HSE gives a Si dangling bond (backed by three O) with added SH near the interface of SiO2 on the polar faces of 4H-SiC (4.6 Å into the amorphous SiO2 from interface 1, the Si face (0001) of 4H-SiC against SiO2) (remark: one site in one model; shallow levels aren't counted; a lower structure may be missing) a stable charge across the gap of 4H-SiC of 0.00 e.